DFT-PBEsol predicts that substitutional lithium on the germanium site in Ge2N2O (space group Cm, #8) (site fraction 1/12) has a ΔE_sub of 5.56 eV.